Within r²SCAN with HSE06's shift, amorphous Si54Mg40B6 oxynitride with 35% N (remark: a learned potential made the glass) is found to have a computed band gap energy by the Tauc method of 4.88 eV and a n at 633 nm of 1.737. Within DFT (r2SCAN), amorphous Fe55Co30B10C5 (remark: a learned potential made the glass) is found to have a mass density of 7.760 g/cc, an average coordination number of 12.2, a mean bond length of 2.479 Å and a formation energy per atom of 0.0855 eV atom⁻¹. glassy Ag0.1Ge0.23Te0.37S0.3 was studied in DFT (r2SCAN) (remark: a learned potential made the glass), where its low-frequency dielectric constant equals 19.3. Within r²SCAN with HSE06's shift, amorphous B39C27N25Si9 at 2.961 g/cm³ (remark: a learned potential made the glass; this method failed a lab check: refractive index) is found to have a n at 633 nm of 2.799.